Simulation summary

According to r²SCAN+rVV10, orthorhombic La5Sn2Bi2 (space group Cmce, #64) has a mean Bader basin volume (La) of 26.4 Å³, a mean Bader basin volume (Sn) of 39.6 Å³ and a mean Bader basin volume (Bi) of 46.6 Å³.